First-principles data

rhombohedral Ac2PtSe [R-3m, rhombohedral] was studied in r2SCAN+rVV10, where its K0 equals 64 GPa.
B2 ScMg [Pm-3m] was studied in r2SCAN, where its K0 equals 52 GPa.
tetragonal Nd2Cu2Hg [P4/mbm, tetragonal] was studied in r2SCAN, where its K0 equals 70 GPa.
Within r2SCAN, rhombohedral Rb3BiO4 [R3c, rhombohedral] is found to have a K0 of 20 GPa.
Y4PdCd [F-43m] was studied in r2SCAN, where its K0 equals 59 GPa.
Within r2SCAN+U, olivine-type CaCoGeO4 is found to have a K0 of 111 GPa.
tetragonal SnVO4 [I41md, tetragonal] was studied in r2SCAN+U, where its K0 equals 229 GPa.
Within r2SCAN, orthorhombic NbMoO4 [Cmmm, orthorhombic] is found to have a K0 of 222 GPa.
hexagonal Gd3ZnAlS7 [P63, hexagonal] was studied in r2SCAN, where its K0 equals 57 GPa.
Within r2SCAN+rVV10, monoclinic CuPt2Se4 [P2/m, monoclinic] is found to have a K0 of 91 GPa.
AgCuCdSnSe4 [I-4] was studied in r2SCAN+rVV10, where its K0 equals 58 GPa.
orthorhombic Zr4GaC2 [Cmcm, orthorhombic] was studied in r2SCAN, where its K0 equals 159 GPa.